{"compound": "C10H8CoN14", "space_group": "C2/c, monoclinic", "method": "r2SCAN+rVV10", "stiffness matrix element C44 [GPa]": 4.2, "stiffness matrix element C55 [GPa]": 8.6, "stiffness matrix element C66 [GPa]": 7.6, "stiffness matrix element C15 [GPa]": -1.9, "stiffness matrix element C25 [GPa]": -5.7, "stiffness matrix element C35 [GPa]": -6.8}
{"compound": "NaBa2Ag2", "space_group": "P4/mbm, tetragonal", "method": "r2SCAN meta-GGA", "mean atomic volume [Å^3/atom]": 36.4}
{"compound": "Cs4AuI2Cl", "space_group": "P2/m, monoclinic", "method": "r2SCAN+rVV10", "electron m* at 2° relative to [101] [mₑ]": 0.44, "me* along b [mₑ]": 0.55, "electron m* at 2° relative to [10−1] [mₑ]": 5.1}
{"compound": "YMg5Ni2", "space_group": "Immm, orthorhombic", "method": "r2SCAN meta-GGA", "imaginary dielectric function ε2 (interband only) at 0.5 eV": 91, "imaginary dielectric function ε2 (interband only) at 0.75 eV": 50, "imaginary dielectric function ε2 (interband only) at 1 eV": 32, "imaginary dielectric function ε2 (interband only) at 1.25 eV": 23, "imaginary dielectric function ε2 (interband only) at 1.5 eV": 19, "imaginary dielectric function ε2 (interband only) at 2 eV": 18}
{"compound": "Ba3FeO4", "space_group": "R-3c, rhombohedral", "method": "r2SCAN+U", "VB1–VB2 splitting in the spin channel of the VBM [eV]": 0.00}
{"compound": "CaRu4P12 skutterudite", "method": "HSE06 hybrid DFT", "calculated electronic band gap [eV]": 0.00}
{"compound": "Rb2PbCeO4", "space_group": "P2/m, monoclinic", "method": "r2SCAN meta-GGA", "electron band mass [mₑ]": 17.00}
{"compound": "TiRh2", "space_group": "Cmmm, orthorhombic", "method": "r2SCAN meta-GGA", "bare Drude plasma energy [eV]": 4.85, "lowest of the three principal unscreened plasma energies [eV]": 3.75, "lowest plasmon frequency [eV]": 9.72, "opaque-surface solar absorptance α_sol [%]": 37, "VLT (10 nm film) [%]": 11, "hyperbolic bandwidth [eV]": 0.00}
{"compound": "KNa2LiH4", "space_group": "Cmcm", "method": "r2SCAN + SOC", "energy separation of the spin-split valence bands [meV]": 0.00, "valence-band spin-splitting strength αv [eV Å]": 0.00, "CB spin splitting [meV]": 0.00, "conduction-band spin-splitting coefficient α [eV Å]": 0.00}
{"compound": "Cu3CrO6", "space_group": "R3, rhombohedral", "method": "r2SCAN+U", "mean atomic volume [Å^3/atom]": 9.7}
{"compound": "BiNiTaO6", "space_group": "P42nm, tetragonal", "method": "r2SCAN+U", "hole eff. mass (ab plane) [mₑ]": 8.5, "m*h,∥c [mₑ]": 6.5}
{"compound": "Sc3SiC", "space_group": "Pm-3m", "method": "r2SCAN meta-GGA", "stiffness matrix element C11 [GPa]": 267, "stiffness matrix element C12 [GPa]": 37.4, "stiffness matrix element C44 [GPa]": 82.4}